Calculated properties

At the r²SCAN level, a Zn atom (bonded to 4 O; 3.30 Å from the defect) at an O vacancy with one H 3.6 Å away (charge -1; as H on metal; the missing O was bonded to 4 Zn; the metals nearest to the vacant site are Zn at 1.6 Å, In at 1.6 Å, Zn at 1.9 Å, Zn at 3.3 Å and Zn at 3.5 Å) in amorphous In-Ga-Zn oxide (In:Ga:Zn = 1:3:6) (remark: not checked against measurements; a learned potential made the glass; metals trap two of the electrons, and in HSE06 such forms are almost never as stable as charge +1; without the cell's charged background, about 0.2 eV higher per unit of positive charge; with the core hole its sign may differ) shows an initial-state Zn 1s core-level shift (CLS) from the mean Zn binding energy in the defect-free film of 0.14 eV and an initial-state zinc 1s core-electron binding energy minus that of the same atom without the defect of 0.32 eV.
At the r²SCAN level, a Zn atom (bonded to 4 O; 3.52 Å from the defect) at an O vacancy (charge 0; the missing O was bonded to 1 In and 3 Zn; nearest metals In at 2.1 Å, Zn at 2.2 Å, Zn at 2.5 Å, Zn at 2.7 Å and Zn at 3.1 Å) in amorphous In-Zn mixed oxide with a molar In-to-Zn ratio of 1:5 (remark: not checked against measurements; a learned potential made the glass; it may ionize in a larger cell; with the core hole its sign may differ) shows an initial-state Zn 1s core-level shift (CLS) from the mean Zn binding energy in the defect-free film of 0.22 eV and an initial-state zinc 1s core-electron binding energy minus that of the same atom without the defect of 0.03 eV.
At the r²SCAN level, a Zn atom (bonded to 4 O and 1 H; to 5 O without the defect; 1.90 Å from the defect) at an O vacancy holding one H (charge +1; as H on metal; the missing O was bonded to 2 In and 2 Zn; nearest metals In at 1.9 Å, Zn at 2.0 Å, Zn at 2.2 Å, In at 3.0 Å and Ga at 3.0 Å) in amorphous In-Ga-Zn-O (In:Ga:Zn = 1:1:4) (remark: not checked against measurements; a learned potential made the glass; without the cell's charged background, about 0.2 eV higher per unit of positive charge; with the core hole its sign may differ) shows an initial-state Zn 1s core-level shift (CLS) from the mean Zn binding energy in the defect-free film of 0.79 eV and an initial-state zinc 1s core-electron binding energy minus that of the same atom without the defect of 0.61 eV.
At the r²SCAN level, a Zn atom (bonded to 4 O; 3.11 Å from the defect) at interstitial H (charge -1; as H on metal; nearest metals Zn at 1.5 Å, Zn at 1.8 Å, Zn at 2.1 Å, Zn at 2.7 Å and Zn at 3.1 Å) in amorphous In-Zn mixed oxide with a molar In-to-Zn ratio of 1:3 (remark: not checked against measurements; a learned potential made the glass; usually not the lowest form at this charge; without the cell's charged background, about 0.2 eV higher per unit of positive charge; with the core hole its sign may differ) shows an initial-state Zn 1s core-level shift (CLS) from the mean Zn binding energy in the defect-free film of -0.03 eV and an initial-state zinc 1s core-electron binding energy minus that of the same atom without the defect of 0.00 eV.
At the r²SCAN level, a Zn atom (bonded to 4 O; 3.18 Å from the defect) at an O vacancy with one H 2.1 Å away (charge -1; as H on metal; the missing O was bonded to 1 In, 1 Ga and 1 Zn; the metals nearest to the vacant site are Zn at 1.5 Å, Ga at 1.6 Å, In at 2.4 Å, Ga at 3.1 Å and Zn at 3.3 Å) in amorphous In-Ga-Zn-O (In:Ga:Zn = 1:3:2) (remark: not checked against measurements; a learned potential made the glass; the structure isn't a minimum in HSE06; metals trap two of the electrons, and in HSE06 such forms are almost never as stable as charge +1; without the cell's charged background, about 0.2 eV higher per unit of positive charge; with the core hole its sign may differ) shows an initial-state Zn 1s core-level shift (CLS) from the mean Zn binding energy in the defect-free film of 0.09 eV and an initial-state zinc 1s core-electron binding energy minus that of the same atom without the defect of 0.10 eV.